Computed values

Calculations on a four-coordinate vacancy in polar HfO2 at a relative chemical potential Δμ(O) of −2 eV with VASP (PBEsol, Makov-Payne) yield an E_relax for the first trapped electron of 1.15 eV and a binding energy (BE) of 0.000 eV.

Calculations on fourfold vacancy in ZrO2 at Δμ(O) = −2 eV with VASP (HSE06 single points, Freysoldt) yield an E_relax for the first trapped electron of 1.25 eV, an E_opt of the first trapped electron of 3.23 eV and a binding energy (BE) of 0.000 eV.

Calculations on neighboring F–Ga pair in Y2O3 with F in fourfold coordination at Δμ(O) = −3 eV with VASP (PBEsol, Makov-Payne) yield an E_relax for the first trapped electron of 1.35 eV, an E_opt of the first trapped electron of 2.06 eV and an effective correlation energy U of -0.463 eV.